Computed values

## cubic perovskite BaMoO₃ [Pm-3m, No. 221], -3% uniaxial deformation along [111], cell otherwise fixed
hybrid DFT (HSE06) results
density of states within about 0.2 eV of the Fermi level: 0.305 states/eV per atom
energy relative to the unstrained cell: 12.02 meV/atom
uniaxial stress, positive in tension: -10.28 GPa

## HfZrMn4 [F-43m], +1% uniaxial strain along [110]
AM05 results
density of states within about 0.2 eV of the Fermi level: 1.097 states/eV per atom
spin polarisation near the Fermi level: 37.06 %
largest spin moment on one atom: 0.868 μB

## Pb₂Si₃Ge₅ [R3m, No. 160]
DFT-PBEsol results
density of states within about 0.2 eV of the Fermi level: 0.154 states/eV per atom

## ZrNbSn₂Sb₂ [P4mm, No. 99]
DFT (r2SCAN) results
density of states within about 0.2 eV of the Fermi level: 0.300 states/eV per atom